Computed values

gas-phase dissociative ionization e⁻ + Hf(NEt2) → Hf + NEt2⁺ (rearranged) + 2 e⁻ by B2GP-PLYP-D3(BJ)//ωB97X-D3(BJ) (remark: not checked against measurements; an atom's spin-orbit lowering may be too small) → 0 K thermochemical limit for the reaction 9.08 eV
gaseous Ru(O2CH)⁺, triplet, cation of: (formato)ruthenium by PBE0-D3(BJ)//ωB97X-D3(BJ) → E_elec(S = 2) − E_elec(S = 1) 0.19 eV
reaction FeCl2(g) → FeCl(g) + Cl(g) by CCSD(T)//ωB97X-D3(BJ) (remark: not checked against measurements; a ground state's spin is unsure) → bond dissociation energy at 0 K 4.68 eV
Ru (0001), bare, reaction Hf(NO3)4 → HfN4O12* (with its ring open) at a full inhibitor layer of aniline (bound by aniline → C6H6N* + ½ H2; 1.9 per nm²), less one molecule per cell,, 1.57 nm² cell, gas at 10 Pa by transition-state theory on rev-vdW-DF2//r²SCAN+rVV10 (remark: not checked against measurements; from a constrained structure, not a true saddle; with estimated vibrations) → lg of the reactive collision probability at the surface at 250 °C 0.0
a-SiO2 after densification, one CO2 molecule, at one cell's bottleneck, in a ring of 10 Si and 10 O atoms, centred 1.97 Å from the nearest atom of the undisturbed glass, closest contact O to O 2.47 Å, at the transition state by r²SCAN+rVV10 (remark: the glass is a bond-switching model) → atoms-in-molecules (AIM) net molecular charge -0.05 e, length of the molecule's longest bond 1.163 angstrom, greatest distance moved by any atom of the glass 0.83 angstrom, glass strain energy 0.98 eV, residual network strain energy once the penetrant is removed 0.08 eV
cyclo-C(CH2CH3)CH2CH2CH2CH2 adsorbed on Co(0001) by RPBE//rev-vdW-DF2 (remark: the same calculation in rev-vdW-DF2 missed its lab check) → formation energy (reference species: CH4(g), H2(g)) 7.57 eV
amorphous Al2O3 with 7.2 OH per nm², reaction [C6H5O]* + MoO2Cl2 → Cl* + [C6H5O]MoO2Cl at a full inhibitor layer of phenol (bound by phenol + OH* → C6H5O* + H2O; 3.6 per nm²), less one molecule per cell,, 1.11 nm² cell by rev-vdW-DF2//r²SCAN+rVV10 (remark: not checked against measurements; one patch of a glass that a learned potential made; the slab has a lower form; the top may be a constrained point on the way into the layer) → apparent activation energy relative to the separated reactants 0.07 eV
β-Si3N4 (0001) facet functionalized with NH2 at 6.0/nm² and NH at 6.0/nm², Hf atom (in H7HfIN3Si; bonded to 3 N, and to 4 N of the surface) of the adsorbed product of the step Hf-N-H* + SiH2I2 → Hf-N-SiH2I* + HI (earlier: HfCl4 binds at N-H and loses Cl as HCl, then NH3 replaces the grafted group's Cl with NH2, releasing HCl (three times)), coverage 0.67 per nm² by HSE06 ΔSCF on r²SCAN+rVV10 geometries (remark: not checked against measurements; the product may have lower forms; less sure for a transition metal in a compound) → Hf 4f7/2 XPS peak shift in binding energy, referenced to Hf with 4 bonded Cl neighbours in HfCl4 vapour -4.96 eV
a-InGaZnO4, H atom (neighbours In at 1.92 Å (which has 5 O), In at 1.97 Å (5 O); nearest O at 2.69 and 2.74 Å) at interstitial H (charge -1; as H on metal; nearest metals In at 1.9 Å, In at 2.0 Å, Zn at 3.3 Å, Zn at 3.3 Å and Ga at 3.3 Å) by LAK on r²SCAN geometries (remark: such values missed their lab check, which had only other elements; a learned potential made the glass; usually not the lowest form at this charge) → ²H quadrupole coupling constant C_Q 0.054 MHz, quadrupolar asymmetry parameter η_Q 0.23
anatase-phase TiO2 in which 1 Dy and 1 Ta replace Ti atoms in a cell of 8 formula units, lowest arrangement found, stress-free, space group P1, the ideal anatase cell's axes a ≤ b, single domain at 0 K and fixed strain by GGA-PBEsol (remark: the same calculation in r2SCAN+rVV10 missed its lab check; functionals disagree on whether it's polar; the cell is polar, so this may be a frozen ferroelectric's response) → average static dielectric constant 47.3, total (electronic + ionic) dielectric constant along a 58.5, static dielectric constant along b 59.3, ε_c(0) 24.1
interstitial O in amorphous In-Ga-Zn oxide (In:Ga:Zn = 3:1:2), at a site where it rests at charge 0 as a peroxide ion, with O bonded to In at 2.15 Å, In at 2.17 Å, and O bonded to Zn at 2.00 Å, In at 2.26 Å, Fermi level at the conduction band minimum, against ½O2 by HISS (remark: a learned potential made the glass; not checked against measurements, and a related check on crystals missed; a single hole may be bound too weakly; one site in one model) → formation energy of the defect in the -1 charge state 0.20 eV
isolated slab with 2 metal-atom layers built from bulk ferroelectric Pca21 HfO2 in the (111) orientation, polar axis c, with 4 H2O taken up on each face per 45 Å² cell by r²SCAN+rVV10 (remark: not checked against measurements) → average cation–OH bond length for 2-fold coordinated OH on the negative polar surface 2.13 angstrom, average QTAIM charge of OH with 2 cation neighbors at the surface with negative polarization charge -0.68 e, mean Bader charge of H2O bound to no cations (at the polarization's negative face) 0.00 e, average bond length of H2O coordinated to 1 cation on the negatively polarized surface 2.32 angstrom, avg. Bader partial charge of H2O (bound to 1 cation, negative polar surface) 0.02 e
Rh [Fm-3m], A step (close-packed, with a square microfacet) on the (111) surface, unreconstructed, one layer high, from the vicinal (335) surface with terraces 8.5 Å wide by GGA-PBEsol (remark: such dipoles came out smaller than the few measured ones) → step-induced dipole moment μ per edge repeat (μ > 0 lowers the work function) 0.147 D
electron-attachment-induced cleavage of vapor-phase SiCl2(OH) into neutral SiCl(OH) and the atomic chlorine anion by CCSD(T)//ωB97X-D3(BJ) (remark: not checked against measurements) → 0 K thermochemical limit for the reaction -0.87 eV
CHNC adsorbate on Ni(111) by optB88-vdW//rev-vdW-DF2 (remark: the same calculation in rev-vdW-DF2 missed its lab check) → formation energy referenced to gas-phase CH4, NH3 and H2 3.84 eV
wurtzite Al0.67Sc0.33N with Gd on 16.7% of the cation sites, stress-free, one quasi-random Al24Sc16Gd8N48 cell, single domain by HSE (remark: not checked against measurements) → piezoelectric constant e33 2.69 C/m2, piezoelectric constant e31 -0.76 C/m2, piezoelectric constant e15 -0.25 C/m2, e31,f -2.69 C/m2
an isolated pair of neutral C and Ta atoms, lowest electronic state found, relative to the separate atoms by scalar-relativistic LDA (remark: not checked against measurements) → pair potential V(r) at r = 0.2 Å 6988.9 eV, pair potential V(r) at r = 0.25 Å 4246.3 eV, pair potential V(r) at r = 0.3 Å 2762.6 eV, pair potential V(r) at r = 0.35 Å 1863.2 eV, pair potential V(r) at r = 0.4 Å 1287.2 eV, pair potential V(r) at r = 0.45 Å 911.5 eV
surface step TiCl4* + SiCl3* → TiCl3* + SiCl4* on the silicon-terminated (111) face of C54 TiSi2 by harmonic transition-state theory on RPBE//rev-vdW-DF2 (remark: further bonds break past the saddle) → log10 of the forward rate constant in site⁻¹ s⁻¹ at 200 °C and unit coverages 4.0, log10 of the forward rate constant in site⁻¹ s⁻¹ at 300 °C and unit coverages 5.5, log10 of the forward rate constant in site⁻¹ s⁻¹ at 400 °C and unit coverages 6.7, log10 of the backward rate constant in site⁻¹ s⁻¹ at 300 °C and unit coverages 3.6
dissociation of gas-phase SnH2(NH3) on electron capture into neutral H and a loose fragment complex of overall formula SnH(NH3)⁻ by PBE0-D3(BJ)//ωB97X-D3(BJ) (remark: not checked against measurements) → 0 K thermochemical limit for the reaction 1.90 eV
decomposition of RuO4* to RuO3* + O* over aluminum-terminated RuAl(100) with preadsorbed ruthenium (22.3 atoms/nm²), 1.07 nm² cell by rev-vdW-DF2 (remark: the surface itself rearranges; the layer rearranges into a lower form than its reference; the layer is metastable) → stretched Ru-O bond length in the TS geometry (bond breaking) 2.91 angstrom, imaginary frequency of the transition state (magnitude, rigid slab) 163 cm^-1, net Bader charge of the adsorbate at the transition state -1.90 e, E_ZPE(TS) − E_ZPE(IS) -0.04 eV
SiH on Mo(111), 1.2 nm² cell by RPBE//rev-vdW-DF2 → mean reaction energy per adsorbate for forming the adlayer from SiH4(g) and H2(g), at 13.3 nm⁻² -0.96 eV, mean reaction energy per adsorbate for forming the adlayer from SiH4(g) and H2(g), at 14.1 nm⁻² -0.87 eV
monoclinic HfO2(010) between TiN(001) electrodes with 3.7 more O per nm², O atom (bonded to 1 Nb at 1.80 Å and 1 Ti at 1.97 Å with an angle of 122°; bonded to the added Nb; 1.9 Å into the monoclinic HfO2(010) from the electrode's outer plane) at Nb on Hf's site (2.9 Å into the monoclinic HfO2(010) from the electrode's outer plane) in a stack by LAK ΔSCF on r²SCAN geometries (remark: atoms' shifts narrowly missed their lab check; one small model of the interface) → O 1s CLS vs. the same atom with the defect absent 0.49 eV
Ga2O3 (amorphous), one He atom, at one cell's bottleneck, in a ring of 5 Ga and 5 O atoms, centred 1.52 Å from the nearest atom of the undisturbed glass, closest contact He to O 1.98 Å by rev-vdW-DF2 on r²SCAN+rVV10 geometries (remark: not checked against measurements; a learned potential made the glass) → permeation barrier (highest point on the lowest-barrier path through the glass, relative to the free gas) 1.91 eV, energy barrier for diffusion along the easiest path through the glass (highest point minus lowest-energy site) 1.75 eV
H-terminated Si(110), reaction GeH3SiH3(g) + H* → SiH3* + GeH4(g) (exchange with a surface group; the molecule's Si atom gives one of its own H atoms to the leaving group, and takes the surface's) at a surface Si atom, 1.25 nm² cell by HSE06-D3(BJ)//r²SCAN+rVV10 with a ωB97M-V cluster correction (remark: not checked against measurements) → adsorption energy E_ads of the reactant (negative = exothermic) -0.32 eV, overall reaction energy ΔE (isolated reactants → isolated products) -0.11 eV, reaction energy from isolated reactants to adsorbed products (before desorption) -0.31 eV, desorption energy of the gaseous byproduct 0.20 eV
gas-phase dissociative electron attachment e⁻ + HfCl(NMe2)3 → Hf(NMe2)3⁻ + Cl by ωB97M-V//ωB97X-D3(BJ) (remark: not checked against measurements) → 0 K thermochemical limit for the reaction 5.62 eV
H-covered Ge(111) surface, band of the symmetric As-H stretch of AsH2 bonded to Ge (one mode per cell) at the reacting site after the step AsH3(g) + H* → AsH2* + H2(g) (at a surface Ge atom), 1.2 nm² cell by GGA-PBEsol (remark: not checked against measurements; the product may have lower forms) → per-cell infrared absorption intensity for light polarized normal to the surface 1.3 km/mol
gas-phase ion-pair dissociation e⁻ + SiH3Cl → SiH2Cl⁺ + H⁻ + e⁻ by r²SCAN-D4//ωB97X-D3(BJ) (remark: not checked against measurements) → 0 K thermochemical limit for the reaction 11.06 eV
vacancy-compensated Y-doped Pca2₁ Hf0.5Zr0.5O2, Y on 12.5% of cation sites and vacancies on 3.12% of O sites, stress-free, one quasi-random Hf14Zr14Y4O62 cell by GGA-PBEsol (remark: not checked against measurements) → tr(ε_∞)/3 5.14
gas-phase dipolar dissociation SiF3(NiPr2) + e⁻ → SiF3⁻ + NiPr2⁺ (rearranged) + e⁻ by r²SCAN-D4//ωB97X-D3(BJ) (remark: not checked against measurements) → 0 K thermochemical limit for the reaction 7.26 eV
interstitial H at the (110) twin boundary in MnP-type NiSi, 1.47 solute atoms per nm² by r²SCAN (remark: not checked against measurements) → segregation energy from the same sort of site in bulk NiSi (negative if bound) at the most stable site -0.06 eV
gas-phase dissociation GeCl3(Me-amd)⁺ → GeCl3⁺ + Me-amd, Me-amd: N,N'-dimethylacetamidinato by ωB97M-V//ωB97X-D3(BJ) (remark: not checked against measurements) → dissociation energy at 0 K 3.46 eV
hydroxylated wurtzite ZnO(0001) surface with a bridging OH density of 5.6 nm⁻², reaction O-H* + MoO2Cl2 → O-MoO2Cl* + HCl (first ligand exchange), 1.08 nm² cell by transition-state theory on rev-vdW-DF2//r²SCAN+rVV10 (remark: r2SCAN+rVV10 missed its lab check on barriers; a higher saddle may lie on the way; a more strongly bound state lies off this path; other bonds change too; the polar slab has an unscreened field; the products lie above the transition state) → log10 k (s⁻¹) for barrier crossing from the adsorbed state, 100 °C -3.0, log10 k (s⁻¹) for barrier crossing from the adsorbed state, 200 °C 0.6, log10 k (s⁻¹) for barrier crossing from the adsorbed state, 300 °C 2.8, log10 k (s⁻¹) for barrier crossing from the adsorbed state, 400 °C 4.5